Relaxed structures from a DFT study of N on O's site near the interface of SiO2 on the polar faces of GaN

They can include metastable forms and reference structures, such as a clean host or a free molecule. Learned potentials proposed many of the starting structures, and made any amorphous part.

A periodic cell (Ga158H12N151O145Si66, charge +3), relaxed in HSE06:
532
Lattice="11.0371 11.4701 0 -11.9201 11.4701 0 0.483 -0.349 25.1699" pbc="T T T"
N -9.178 8.867 0.428
N -3.055 7.2 0.51
N -3.396 18.727 0.504
N 5.392 7.941 0.559
N 4.561 11.005 0.612
N -6.898 11.152 0.61
N -2.527 15.636 0.645
N -2.134 4.166 0.7
N 3.158 5.808 0.74
N -6.093 8.021 0.673
N 5.783 16.33 0.728
N -5.668 16.39 0.718
N 2.779 17.193 0.696
N -0.307 17.944 0.706
N 0.065 6.449 0.771
N 2.2 8.778 0.805
N 7.697 10.34 0.839
N 1.46 11.812 0.767
N 0.581 14.899 0.8
N -1.208 21.043 0.825
N -1.193 1.18 0.896
N 0.981 3.472 0.856
N -0.791 9.544 0.87
N -3.783 10.346 0.865
N -10.05 11.944 0.857
N -1.575 12.62 0.876
N -4.714 13.406 0.875
N 6.718 13.36 0.884
N 3.654 14.135 0.959
N -7.815 14.228 0.961
Ga -7.415 9.37 1.216
Ga -3.862 16.906 1.249
Ga -3.499 5.423 1.272
Ga -1.28 7.721 1.306
Ga -4.317 8.541 1.339
Ga 7.204 8.532 1.322
Ga 4.052 9.269 1.31
Ga -10.446 10.097 1.328
Ga -0.778 16.193 1.336
Ga 1.453 18.535 1.256
Ga -1.609 19.216 1.288
Ga 2.73 3.992 1.44
Ga -0.411 4.705 1.406
Ga 4.971 6.177 1.423
Ga -5.176 11.593 1.401
Ga 6.289 11.56 1.402
Ga 3.255 12.304 1.379
Ga -8.22 12.378 1.36
Ga -2.912 13.886 1.41
Ga 8.498 13.883 1.438
Ga 2.328 15.451 1.42
Ga 4.545 17.673 1.356
Ga 0.534 1.698 1.511
Ga 1.76 6.999 1.497
Ga 0.951 10.086 1.495
Ga -2.052 10.874 1.515
Ga 9.446 10.881 1.493
Ga 0.162 13.126 1.451
Ga 5.414 14.641 1.519
Ga -6.03 14.665 1.507
N -7.396 9.327 3.21
N -3.86 16.963 3.221
N 1.456 18.517 3.233
N -1.665 19.244 3.249
N -0.36 4.71 3.346
N -3.439 5.488 3.253
N 4.967 6.245 3.325
N -1.25 7.765 3.28
N -4.307 8.533 3.283
N 7.167 8.516 3.255
N 4.088 9.277 3.261
N -5.179 11.598 3.345
N 6.285 11.571 3.341
N 3.22 12.328 3.333
N -8.254 12.372 3.327
N 2.32 15.437 3.347
N -0.772 16.184 3.287
N 4.535 17.724 3.294
N 0.573 21.543 3.279
N 0.562 1.675 3.421
N 2.751 3.981 3.363
N 1.856 7.01 3.393
N 0.989 10.068 3.391
N -2.077 10.84 3.428
N 9.4 10.834 3.407
N 0.152 13.129 3.374
N -2.961 13.9 3.356
N 8.485 13.894 3.38
N 5.409 14.649 3.426
N -6.05 14.668 3.412
Ga -6.085 8.048 3.924
Ga -9.135 8.816 3.929
Ga -2.538 15.701 3.946
Ga 2.768 17.235 3.937
Ga -0.315 17.982 3.9
Ga -3.409 18.724 3.931
Ga 0.982 3.465 4.016
Ga -2.137 4.224 3.979
Ga 3.205 5.742 4.016
Ga 0.059 6.496 3.992
Ga -3.006 7.251 3.959
Ga 5.415 8.028 3.971
Ga 2.33 8.802 4.002
Ga -0.782 9.529 4.011
Ga -3.865 10.313 3.983
Ga 7.624 10.304 3.973
Ga -6.948 11.085 3.962
Ga 4.532 11.06 3.99
Ga -10.019 11.85 3.971
Ga 1.455 11.852 4.02
Ga -1.628 12.635 4.019
Ga 9.827 12.632 4.029
Ga -4.726 13.373 4.003
Ga 6.728 13.361 4.013
Ga 3.629 14.139 4
Ga -7.839 14.152 4.002
Ga 0.554 14.931 3.977
Ga -5.595 16.458 3.986
Ga 5.852 16.461 3.978
Ga -1.18 21.013 3.954
N 0.989 3.459 5.937
N -2.124 4.236 5.919
N 3.226 5.751 5.934
N 0.102 6.511 5.933
N -2.991 7.269 5.911
N -6.066 8.046 5.889
N 5.42 8.037 5.915
N -9.135 8.824 5.883
N 2.341 8.82 5.936
N -0.751 9.546 5.94
N -3.855 10.32 5.929
N 7.625 10.31 5.916
N -6.942 11.089 5.918
N 4.533 11.075 5.934
N 1.442 11.848 5.947
N -10.032 11.85 5.915
N -4.749 13.386 5.932
N 6.719 13.374 5.939
N -7.846 14.165 5.944
N 3.624 14.151 5.941
N 0.546 14.921 5.904
N -2.554 15.71 5.89
N -5.617 16.469 5.919
N 5.849 16.465 5.918
N 2.779 17.225 5.877
N -0.319 17.983 5.861
N -3.421 18.74 5.883
N -1.18 21.023 5.894
N -1.637 12.63 5.959
N 9.832 12.627 5.965
Ga 1.894 7.026 6.541
Ga 9.408 10.812 6.544
Ga -2.984 13.92 6.534
Ga 8.484 13.913 6.542
Ga 2.297 15.46 6.544
Ga -0.777 16.194 6.522
Ga 1.46 18.502 6.496
Ga -1.651 19.254 6.528
Ga 0.584 1.665 6.57
Ga 2.742 3.978 6.581
Ga -0.35 4.712 6.56
Ga -3.443 5.501 6.601
Ga 4.985 6.257 6.6
Ga -1.236 7.783 6.578
Ga -4.308 8.543 6.578
Ga 7.189 8.537 6.578
Ga -7.375 9.309 6.571
Ga 4.106 9.3 6.605
Ga 0.999 10.075 6.607
Ga -2.081 10.822 6.563
Ga -5.175 11.599 6.569
Ga 6.307 11.589 6.571
Ga -8.275 12.361 6.557
Ga 3.202 12.358 6.571
Ga 0.141 13.144 6.581
Ga -6.065 14.682 6.56
Ga 5.404 14.682 6.552
Ga -3.866 16.972 6.589
Ga 4.53 17.737 6.569
Ga 0.569 21.547 6.571
N 1.481 18.51 8.418
N 0.599 1.664 8.517
N 2.712 4.002 8.511
N -0.347 4.706 8.493
N 4.988 6.264 8.549
N 1.925 7.04 8.458
N -1.228 7.793 8.518
N 7.196 8.549 8.531
N -4.29 8.554 8.536
N -7.356 9.314 8.541
N -2.054 10.81 8.504
N 9.43 10.806 8.485
N -5.162 11.608 8.52
N 6.318 11.602 8.517
N -8.281 12.369 8.503
N 3.193 12.365 8.511
N 0.157 13.136 8.527
N -3.003 13.922 8.457
N 8.473 13.922 8.462
N -6.079 14.696 8.501
N 5.394 14.697 8.492
N 2.265 15.479 8.479
N -0.786 16.179 8.46
N -3.891 16.973 8.545
N 4.539 17.74 8.527
N -1.661 19.262 8.476
N 0.569 21.558 8.538
N -3.455 5.505 8.557
N 4.122 9.308 8.566
N 1.008 10.085 8.572
Ga 0.152 6.514 9.015
Ga -1.661 12.642 9.022
Ga 9.82 12.639 9.01
Ga 3.597 14.2 9.046
Ga -0.287 17.984 8.991
Ga -2.119 4.218 9.14
Ga -6.937 11.129 9.124
Ga 4.543 11.13 9.125
Ga -4.758 13.415 9.132
Ga 6.716 13.416 9.12
Ga -7.872 14.192 9.07
Ga -2.551 15.687 9.128
Ga 1.887 20.26 9.127
Ga 0.969 3.45 9.2
Ga 3.212 5.764 9.194
Ga -2.982 7.28 9.211
Ga -6.026 8.023 9.206
Ga 5.463 8.019 9.213
Ga 2.326 8.791 9.168
Ga -0.743 9.542 9.224
Ga -3.816 10.339 9.171
Ga 7.672 10.336 9.158
Ga -10.019 11.863 9.218
Ga 1.455 11.862 9.236
Ga 0.528 14.929 9.186
Ga 5.815 16.456 9.236
Ga 2.765 17.239 9.169
Ga -3.407 18.745 9.192
Ga -1.176 21.008 9.196
Ga -5.654 16.448 9.25
N 0.227 6.525 10.874
N -1.692 12.657 10.894
N 9.788 12.657 10.882
N 3.533 14.238 10.922
N -0.225 17.989 10.854
N -7.931 14.227 10.952
N -2.129 4.214 11.078
N 3.229 5.764 11.114
N 2.374 8.809 11.12
N -3.743 10.371 11.115
N 7.742 10.371 11.098
N -6.945 11.148 11.11
N 4.532 11.159 11.101
N -4.795 13.427 11.076
N 6.681 13.434 11.06
N -2.568 15.678 11.064
N 2.78 17.237 11.091
N 1.927 20.269 11.069
N 0.894 3.429 11.215
N -2.976 7.274 11.181
N -5.998 8.056 11.224
N 5.487 8.056 11.22
N 0.449 14.901 11.203
N 5.773 16.437 11.245
N -3.409 18.736 11.163
N -1.132 20.957 11.235
N -0.694 9.491 11.258
N -9.996 11.881 11.259
N 1.481 11.875 11.291
N -5.702 16.427 11.261
Ga -7.36 9.338 11.465
Ga 4.135 9.348 11.47
Ga -0.376 4.847 11.603
Ga -0.821 16.317 11.599
Ga 0.43 1.572 11.7
Ga -1.135 7.598 11.668
Ga -1.947 10.914 11.676
Ga 9.54 10.911 11.659
Ga -5.124 11.633 11.701
Ga 6.36 11.64 11.67
Ga -8.181 12.512 11.718
Ga 3.296 12.527 11.696
Ga -0.014 13.048 11.706
Ga -3.002 13.889 11.663
Ga 8.477 13.888 11.652
Ga -6.199 14.588 11.73
Ga 5.274 14.606 11.689
Ga -1.572 19.067 11.659
Ga 2.714 3.994 11.794
Ga -3.465 5.458 11.782
Ga 1.895 6.998 11.795
Ga 2.267 15.473 11.78
Ga -3.898 16.921 11.777
Ga 1.446 18.473 11.767
Ga -4.211 8.626 11.89
Ga 7.278 8.619 11.86
Ga 1.083 10.036 11.939
Ga 0.656 21.51 11.889
Ga 4.917 6.275 11.958
Ga 4.464 17.745 11.951
O -0.849 6.073 13.043
O -1.293 17.528 13.049
O -0.943 11.829 13.178
O 10.537 11.826 13.163
O -7.017 13.544 13.213
O 4.453 13.619 13.171
H 2.724 3.924 13.324
H 1.688 6.935 13.311
H 2.269 15.409 13.312
H 1.222 18.428 13.281
O 6.218 11.305 13.408
O -2.956 13.489 13.431
O 8.506 13.47 13.415
O -5.234 11.344 13.45
O -3.289 5.362 13.579
O 7.442 8.946 13.648
O -9.943 9.834 13.624
O -3.726 16.791 13.569
O -4.05 8.972 13.679
O 1.386 9.737 13.709
O 4.794 6.453 13.782
O 4.335 17.871 13.776
Si -1.853 5.602 14.237
Si -2.072 12.43 14.249
Si 9.401 12.417 14.23
Si -2.305 17.066 14.247
Si -4.37 10.389 14.402
Si 7.111 10.363 14.352
O 8.524 11.129 14.707
O 3.561 10.665 14.787
O -2.939 11.145 14.754
Si -6.938 13.908 14.815
Si 4.544 14.007 14.758
O -1.307 4.254 14.906
O -8.335 8.098 14.901
Si -9.07 9.533 14.922
Si 2.396 9.525 14.921
O -5.848 15.124 14.908
O 5.621 15.229 14.855
O 3.14 8.102 14.983
O -7.884 10.646 14.976
O -1.754 15.745 14.972
Si 3.942 6.699 15.124
Si 3.482 18.174 15.11
O 2.842 5.502 15.308
O -1.786 6.823 15.302
O -8.387 14.395 15.341
O 2.378 16.986 15.346
O -2.293 18.305 15.29
O 3.103 14.431 15.354
O -0.889 1.696 15.453
O -1.314 13.176 15.468
O 1.002 3.511 15.645
O 6.111 10.259 15.643
O 5.068 12.735 15.585
O -5.325 10.272 15.722
O -6.469 12.686 15.75
O 0.562 14.984 15.713
Si 4.773 11.159 15.759
Si -0.564 3.224 15.895
Si 2.506 4.037 15.898
Si -1.009 14.699 15.941
Si 2.066 15.524 15.95
O -4.094 5.957 16.044
Si -6.699 11.096 15.984
Si 6.352 15.893 16.139
O -4.542 17.317 16.067
Si -5.135 15.791 16.198
O 1.082 21.1 16.255
Si -2.902 7.013 16.436
O 1.622 9.684 16.358
Si -3.4 18.431 16.444
O -6.692 6.839 16.521
O 4.804 6.803 16.539
O 8.159 8.536 16.636
O -3.125 8.622 16.611
O -4.01 14.778 16.748
O 7.487 14.876 16.659
O -1.448 21.338 16.783
O -0.866 10.096 17.048
O 4.183 11 17.255
O -6.287 15.933 17.337
O 5.211 15.988 17.293
O -1.104 3.416 17.429
Si 9.001 9.678 17.429
Si 0.023 21.075 17.435
O 2.606 4.149 17.488
Si 0.562 9.527 17.513
Si -2.406 9.748 17.521
O -7.189 10.821 17.504
O -1.552 14.84 17.481
O 2.192 15.608 17.544
O 8.106 11.018 17.601
O -3.34 11.041 17.724
Si 4.834 17.473 17.838
Si 5.288 5.962 17.857
O -2.361 6.559 17.89
O -2.81 18 17.889
Si -2.635 3.283 17.994
Si -3.074 14.712 18.073
O 0.477 8.053 18.176
O 0.08 19.644 18.21
O -10.642 10.79 18.485
O -4.881 6.497 18.689
O 6.601 6.451 18.728
Si 4.433 11.526 18.736
O 8.154 13.354 18.744
Si 2.766 4.879 18.887
O 4.049 5.87 18.899
O 1.249 10.428 18.871
Si 7.57 11.866 18.88
O -3.309 13.342 18.886
Si 2.311 16.411 18.918
O 3.627 17.354 18.902
O -2.102 9.226 19.032
O 9.353 9.258 18.962
Si -7.026 11.348 19.019
Si -3.904 11.856 19.026
O 5.965 11.88 18.987
O -3.102 4.422 19.063
Si -3.357 6.023 19.052
O 3.522 12.82 19.076
O -3.531 15.878 19.112
Si -3.773 17.48 19.081
O 1.457 5.778 19.241
O -5.489 11.817 19.173
O -7.935 12.674 19.244
O 1.021 17.336 19.21
Si 0.909 7.244 19.528
Si 0.553 18.848 19.535
O 3.912 10.223 19.621
O 2.937 3.684 19.929
Si 2.464 9.707 19.978
Si -10.792 11.367 19.987
O 2.465 15.227 20.005
O 1.546 1.455 20.096
O 2.174 8.153 20.092
O -7.436 10.149 20.056
O 8.084 11.147 20.247
O 1.233 12.941 20.238
Si -8.887 13.574 20.195
Si 2.732 13.669 20.213
O 1.816 19.624 20.174
Si 9.369 10.175 20.298
Si 0.743 11.435 20.282
Si -2.081 10.123 20.377
O -3.329 11.122 20.37
O -2.902 6.66 20.465
O -0.79 11.135 20.452
O 10.642 11.148 20.459
O -3.3 18.117 20.492
O -0.274 7.163 20.631
O -0.687 18.75 20.594
Si -8.64 9.464 20.914
O -9.824 10.566 21.004
O 1.775 10.554 21.176
Si -1.739 7.386 21.306
Si -2.134 18.942 21.256
O 9.374 9.031 21.432
O -1.981 8.982 21.493
O 3.601 13.585 21.556
O -8.246 13.582 21.666
O 5.679 8.559 21.834
O -8.269 9.016 22.44
O 4.846 11.405 22.362
O -6.368 11.844 22.435
O -1.832 6.787 22.833
Si 4.42 12.908 22.757
Si -7.255 13.105 22.805
O -2.115 18.424 22.831
N 5.646 8.635 23.015
O -5.84 9.017 23.435
O -0.437 4.583 23.546
O 2.314 5.105 23.524
O 0.754 11.978 23.49
O -1.764 13.662 23.537
O 5.635 13.686 23.485
O -6.436 14.337 23.491
O -3.543 15.53 23.501
O 4.466 15.923 23.487
O -0.927 16.174 23.499
O 0.718 19.114 23.491
O -1.729 2.225 23.614
O -3.125 4.438 23.633
O -4.552 6.57 23.632
O 1.881 16.481 23.556
O -4.636 17.877 23.625
O 1.085 1.179 23.743
O 5.136 5.611 23.668
O 1.09 7.711 23.699
O -3.263 8.62 23.834
O 8.08 8.65 23.799
O 2.602 9.957 23.778
Ga 5.46 10.607 23.835
O 9.812 10.651 23.811
Ga -5.89 10.77 23.795
O 7.192 11.119 23.79
O -4.122 11.241 23.846
O 3.812 18.382 23.774
Si 1.854 20.189 23.769
Si -2.998 7.039 23.942
O 3.681 7.408 23.853
O -9.883 10.196 23.886
O -1.59 10.538 23.852
O 3.258 12.566 23.91
Ga 6.149 15.462 23.938
Ga 0.339 17.38 23.91
Ga 0.678 5.905 23.988
Si 5.866 7.106 24.045
O -8.253 12.474 23.965
Si -2.052 15.161 23.985
Ga -5.26 15.651 23.968
Si -3.222 18.633 23.958
Ga -0.657 0.883 24.099
Si -1.716 3.76 24.051
Si -5.776 7.59 24.071
Ga -0.942 12.199 24.093
Si 3.332 16.846 24.07
Si 3.57 5.746 24.19
Si 2.407 8.421 24.244
Si 2.086 11.489 24.175
Si -3.07 10.138 24.276
Si 8.367 10.175 24.256
Si -9.65 11.738 24.275
H 1.109 14.56 24.949
H 1.453 3.054 25.006
H -0.364 9.307 25.024
H -4.221 12.985 25.024
H 7.163 12.994 25.03
H -0.756 20.8 24.98
H 4.19 13.796 25.114
H -7.26 13.929 25.116
